Calculated properties

With PET-MAD-S 1.6 (machine-learned potential), we obtain for SnSi7C8 (space group Pm) (under +6.75% shear between [010] and [001]) a ΔE vs. the undeformed cell of 21.15 meV atom⁻¹ and a shear stress of 9.219 GPa.
With DFT (PBEsol), we obtain for LaYNb2O8 (space group C2) (+6.75% shear strain between [100] and [010]) a ΔE vs. the undeformed cell of 9.594 meV atom⁻¹ and a shear stress of 3.400 GPa.
With Stillinger-Weber (force field), we obtain for CdHgZn3S5 (space group R3m) ((0001) in-plane biaxial strain of +1.6%) a ΔE vs. the undeformed cell of 5.080 meV atom⁻¹ and a mean in-plane normal stress in the tension-positive convention of 2.309 GPa.
Calculations on HfZrO4 (space group Pc) ((100) in-plane biaxial strain of -0.75%) with DFT (PBE) yield a ΔE vs. the undeformed cell of 1.816 meV atom⁻¹ and a mean in-plane normal stress in the tension-positive convention of -3.010 GPa.
Calculations on Sc3InN4 (space group P-43m) ((111) in-plane biaxial strain of -0.5%) with DFT (PBE) yield a ΔE vs. the undeformed cell of 0.631 meV atom⁻¹ and a mean in-plane normal stress in the tension-positive convention of -1.220 GPa.
Calculations on EuZnAlP2 (space group P21/m) (uniaxial strain ε = +2.25% along [010]) with SevenNet-0 (machine-learned potential) yield a ΔE vs. the undeformed cell of 2.027 meV atom⁻¹ and a uniaxial stress σ (positive in tension) of 1.446 GPa.
With DFT (PBEsol), we obtain for a freestanding sheet of GeSe (biaxially strained in plane by -3%) a ΔE vs. the undeformed cell of 19.43 meV atom⁻¹ and a mean in-plane stress (σxx + σyy)/2 (negative in compression) of -2.702 N/m.
Calculations on WMoN2 (space group P63/mmc) (uniaxial strain ε = +3% along [1-100]) with DFT-LDA (remark: doubtful) yield a ΔE vs. the undeformed cell of 13.92 meV atom⁻¹.
Calculations on Ag3CuI4 (space group P-43m) (+2.4% (110) biaxial strain, out-of-plane dimension fixed) with HSE03 (remark: doubtful: it includes the strain energy of another functional's geometry) yield a ΔE vs. the undeformed cell of 5.821 meV atom⁻¹.
With optB86b-vdW, we obtain for Al2NP (space group R3m) ((0001) in-plane biaxial strain of +0.75%) a ΔE vs. the undeformed cell of 1.219 meV atom⁻¹ and a mean in-plane normal stress in the tension-positive convention of 1.746 GPa.
With DFT-LDA, we obtain for SnSi9C2 (space group Cm) (uniaxial strain ε = -2% along [010]) (remark: doubtful) a ΔE vs. the undeformed cell of 3.691 meV atom⁻¹.
Calculations on La3YO6 (space group Pm) ((001) in-plane biaxial strain of -1%) with SevenNet-0 (machine-learned potential) yield a ΔE vs. the undeformed cell of 0.715 meV atom⁻¹ and a mean in-plane normal stress in the tension-positive convention of -0.724 GPa.